Simulation summary

compound  space group  case  method  remark  result
a-Al2O3/a-In3GaZn2O8 stack  -  O atom (bonded to 2 Al at 1.72 to 1.93 Å and 1 In at 2.11 Å; 2.4 Å from the defect's centre; 0.9 Å into the amorphous Al2O3 from the interface) at an O vacancy (charge +2; 0.1 Å into the amorphous In3GaZn2O8 from the interface) in a stack  HSE06  one small model of the interface; includes a wider rearrangement of the stack; atoms move off their sites  O IAO charge (ground state) -0.88 e
hydrogenated amorphous silicon carbonitride (SiCN:H) with 39% H (modelled as Si36N22C28H54)  -  one CO2 molecule, at one cell's bottleneck, in a ring of 12 Si, 5 C and 7 N atoms, centred 1.79 Å from the nearest atom of the undisturbed glass, closest contact O to H 1.99 Å  rev-vdW-DF2 on r²SCAN+rVV10 geometries  not checked against measurements; the glass is a bond-switching model; for the intact gas, which may also react with the glass  permeation activation energy EP (maximum along the most favorable pathway through the glass, measured from the free gas) 1.32 eV; activation energy for diffusion, from the most stable site to the top of the easiest path through the glass 1.83 eV
amorphous In-Ga-Zn-O (In:Ga:Zn = 5:1:6)  -  O atom (bonded to 1 In and 2 Zn at 2.00 to 2.10 Å), no defects, quench #2  HSE06 on r²SCAN geometries  such values missed their lab check; a learned potential made the glass  ¹⁷O quadrupole coupling C_Q (eQV_zz/h) 3.57 MHz
α-quartz SiO2  P3221, no. 154  F atom occupying an O lattice site, total magnetic moment 1 μB for q = 0 and 0 μB for q = -1, metastable configuration at q = -1  HISS  one charge is never the lowest (negative U); such values missed their lab check  ΔE_rel at q = 0, initial geometry q = -1 1.68 eV; Huang–Rhys factor on the q = 0 potential energy surface, starting from the q = -1 structure 39; effective mode energy in charge state 0, one-dimensional 0/-1 configuration coordinate 37 meV; ΔE_rel at q = -1, initial geometry q = 0 1.73 eV; Huang–Rhys factor on the q = -1 potential energy surface, starting from the q = 0 structure 37; effective mode energy in charge state -1, one-dimensional 0/-1 configuration coordinate 40 meV
the gas-phase ion-pair formation e⁻ + MoOCl(OtBu) → MoO(OtBu)⁺ + Cl⁻ + e⁻  -  -  B2GP-PLYP-D3(BJ)//ωB97X-D3(BJ)  not checked against measurements  thermochemical threshold at 0 K 8.20 eV
F on O's site in amorphous In-Ga-Zn oxide (In:Ga:Zn = 1:2:1)  -  at an O site originally bonded to Ga at 1.85 Å, Ga at 1.86 Å, In at 2.22 Å, Fermi level at the conduction band minimum, against ½F2 and ½O2  HSE06  a learned potential made the glass; not checked against measurements; one site in one model  energy of formation for charge state +1 -0.75 eV; energy of formation for charge state -1 0.37 eV
wet-etch step in which aqueous Cl⁻ breaks the Ti-N bond of Ti(OH)3-NHTi(OH)3 (a surface cluster model of surface-oxidized titanium nitride)  -  with 3 extra explicit water molecules and 1 M etchant, route where the new group first attaches to the metal  r²SCAN-D4/SMD//B3LYP-D4  this method missed its lab check; includes the metal's uptake of water; the metal may hold too few waters; forms with a further bridge, which can be much lower, were left out  ΔG(separated reactants → reactant complex) at 25 °C -22.1 kJ/mol; first transition-state free energy referenced to the reactants at infinite separation (titanium–chlorine bond formation, 25 °C) 33.4 kJ/mol; Gibbs free energy of the first intermediate (bond intact, new non-water ligand on the metal) relative to the separated reactants at 25 °C 20.0 kJ/mol; ΔG(TS2, 2 H transfers) vs. separated reactants at 25 °C 72.1 kJ/mol; free energy of intermediate 2, with the bond unbroken and a new non-aqua ligand on the metal centre, relative to the isolated reactants at 25 °C -20.1 kJ/mol; ΔG(TS3, Ti–N cleavage) vs. separated reactants at 25 °C -5.2 kJ/mol
AlAs (aluminum arsenide)  -  Sn atom occupying an Al lattice site, at the chemical-potential limit giving the lowest formation energy, Δμ(Sn) = -0.14 eV, Δμ(Al) = -1.24 eV (elemental references)  r²SCAN with HSE06 band edges  not checked against measurements  formation energy E_f of the defect with charge +1 for a Fermi level at the top of the valence band -0.89 eV; formation energy E_f of the defect with charge -1 for a Fermi level at the top of the valence band 3.39 eV; defect formation enthalpy with the Fermi energy at midgap 0.16 eV
amorphous In-Ga oxide (In:Ga = 1:1)  -  Ga atom (bonded to 4 O; to 5 O without the defect; 2.57 Å from the defect) at an O vacancy holding two H (charge +2; as one H on metal and a hydroxyl; the missing O was bonded to 1 In and 2 Ga; nearest metals In at 2.0 Å, Ga at 2.2 Å, Ga at 2.2 Å, Ga at 3.2 Å and In at 3.3 Å)  r2SCAN  such values missed their lab check; a learned potential made the glass; the structure isn't a minimum in HSE06  ⁷¹Ga NMR quadrupolar coupling parameter C_Q 27.9 MHz; asymmetry parameter of the nuclear quadrupole interaction 0.34
amorphous In-Ga-Zn-O (In:Ga:Zn = 1:1:2)  -  Zn atom (bonded to 5 O at 1.99 to 2.24 Å), no defects, quench #6  HSE06 on r²SCAN geometries  such values missed their lab check; a learned potential made the glass  ⁶⁷Zn quadrupole coupling C_Q (eQV_zz/h) -19.2 MHz
monoclinic HfO2  -  Ni atom occupying a Hf lattice site, spin-polarized, total moment 2 μB at charge state 0 and 1 μB at charge state -1  DD-r²SCAN  the spin is unsure; a lower electronic state was found; such values missed their lab check  0 K emission peak width (FWHM) for capture of a CBM electron by the 0 charge state 0.53 eV
the gas-phase dissociative electron attachment e⁻ + InF3(PMe3) → InF2(PMe3)⁻ + F  -  -  PBE0-D3(BJ)//ωB97X-D3(BJ)  not checked against measurements  thermochemical threshold at 0 K 2.50 eV